Calculated properties

Within rev-vdW-DF2, solid Gd(C12H22NO2)3 (C12H22NO2 has SMILES CCC(C=C([O-])C(C)(C)C)=NCCOC) (molecular crystal, space group P-1, 2 formula units per primitive cell, hypothetical packing copied from the Nd analogue) is found to have a lowest optical phonon wavenumber at Γ of 25 cm-1. Within rev-vdW-DF2, solid Lu(C2H12B2N)3(thf) (C2H12B2N has SMILES [BH3-][N+]([BH3-])(C)C) (molecular crystal, space group P21/c, 4 formula units per primitive cell) is found to have a lowest optical phonon wavenumber at Γ of 28 cm-1.